Calculated properties

tetragonal Ti-Rh-Al compound Ti2RhAl in P4/mmm, #123 by GGA-PBE => basal-plane ρλ 8.066 10⁻¹⁶ Ω m², ρ × λ parallel to the c axis 11.76 10⁻¹⁶ Ω m²
NiAl in P-3m1 by GGA-PBEsol => basal-plane ρλ 8.622 10⁻¹⁶ Ω m², ρ × λ parallel to the c axis 8.990 10⁻¹⁶ Ω m²
AlB2-type niobium diboride in P6/mmm, #191 by GGA-PBE => basal-plane ρλ 6.117 10⁻¹⁶ Ω m², ρ × λ parallel to the c axis 5.907 10⁻¹⁶ Ω m²
1T-tantalum disulfide, at 8 GPa by PBE+D3(BJ) => basal-plane ρλ 9.505 10⁻¹⁶ Ω m², ρ × λ parallel to the c axis 21.89 10⁻¹⁶ Ω m²
trigonal Ti2N (dititanium nitride) in P-3m1, #164, on the lattice of Ti2O by GGA-PBEsol => basal-plane ρλ 8.041 10⁻¹⁶ Ω m², ρ × λ parallel to the c axis 6.901 10⁻¹⁶ Ω m²
trigonal niobium vanadium nitride (NbVN2) in P3m1, #156 by GGA-PBE => basal-plane ρλ 15.33 10⁻¹⁶ Ω m², ρ × λ parallel to the c axis 15.81 10⁻¹⁶ Ω m²
NbTaCo2 in P4/mmm by GGA-PBE => basal-plane ρλ 12.11 10⁻¹⁶ Ω m²
tetragonal Mo-Ni compound MoNi in P4/mmm, #123 by LDA => basal-plane ρλ 4.604 10⁻¹⁶ Ω m², ρ × λ parallel to the c axis 7.386 10⁻¹⁶ Ω m²
1T-platinum ditelluride by rev-vdW-DF2 => basal-plane ρλ 16.36 10⁻¹⁶ Ω m², ρ × λ parallel to the c axis 18.29 10⁻¹⁶ Ω m²
γ-titanium aluminide in P4/mmm, #123 by r²SCAN => basal-plane ρλ 8.544 10⁻¹⁶ Ω m², ρ × λ parallel to the c axis 10.80 10⁻¹⁶ Ω m²
MoSi2-type Hf2Cu by GGA-PBEsol => basal-plane ρλ 14.95 10⁻¹⁶ Ω m², ρ × λ parallel to the c axis 23.03 10⁻¹⁶ Ω m²
trigonal Mo-Ni compound Mo2Ni in P-3m1, #164, on the lattice of Ru2Ni by GGA-PBEsol => basal-plane ρλ 4.309 10⁻¹⁶ Ω m², ρ × λ parallel to the c axis 14.37 10⁻¹⁶ Ω m²
tetragonal TiH2 (titanium hydride) in I4/mmm, #139, on the lattice of ZrH2 by GGA-PBEsol => basal-plane ρλ 21.75 10⁻¹⁶ Ω m², ρ × λ parallel to the c axis 18.88 10⁻¹⁶ Ω m²
hcp Y in P63/mmc, at 8 GPa by GGA-PBE => basal-plane ρλ 11.98 10⁻¹⁶ Ω m², ρ × λ parallel to the c axis 5.435 10⁻¹⁶ Ω m²
white tin (tin) by GGA-PBE => basal-plane ρλ 7.914 10⁻¹⁶ Ω m², ρ × λ parallel to the c axis 9.653 10⁻¹⁶ Ω m²
NiAs-type nickel(II) telluride in P63/mmc, #194 by GGA-PBEsol => basal-plane ρλ 9.536 10⁻¹⁶ Ω m², ρ × λ parallel to the c axis 6.147 10⁻¹⁶ Ω m²
hexagonal Y-Ga compound YGa2 in P6/mmm, #191 by GGA-PBE => basal-plane ρλ 13.70 10⁻¹⁶ Ω m², ρ × λ parallel to the c axis 17.95 10⁻¹⁶ Ω m²
rhombohedral Al-Cu compound AlCu in R-3m, #166 by GGA-PBE => basal-plane ρλ 6.748 10⁻¹⁶ Ω m², ρ × λ parallel to the c axis 9.809 10⁻¹⁶ Ω m²
NbTaC2 in P-6m2 by GGA-PBE => basal-plane ρλ 11.15 10⁻¹⁶ Ω m², ρ × λ parallel to the c axis 6.274 10⁻¹⁶ Ω m²
hcp silver in P63/mmc, #194 by GGA-PBE => basal-plane ρλ 8.419 10⁻¹⁶ Ω m², ρ × λ parallel to the c axis 9.060 10⁻¹⁶ Ω m²
1T-rhodium ditelluride in P-3m1, #164 by GGA-PBE => basal-plane ρλ 10.99 10⁻¹⁶ Ω m², ρ × λ parallel to the c axis 21.31 10⁻¹⁶ Ω m²
tetragonal Ti-W-Ru-Ni compound TiWRuNi in P4mm, #99 by GGA-PBE => basal-plane ρλ 8.631 10⁻¹⁶ Ω m², ρ × λ parallel to the c axis 12.42 10⁻¹⁶ Ω m²
tetragonal nickel cobalt silicide (NiCoSi2) in P4/mmm, #123, on the lattice of RuCoSi2 by GGA-PBEsol => basal-plane ρλ 7.894 10⁻¹⁶ Ω m², ρ × λ parallel to the c axis 9.964 10⁻¹⁶ Ω m²
tetragonal Pt-Cu compound PtCu in I41/amd, #141 by GGA-PBE => basal-plane ρλ 14.37 10⁻¹⁶ Ω m², ρ × λ parallel to the c axis 10.96 10⁻¹⁶ Ω m²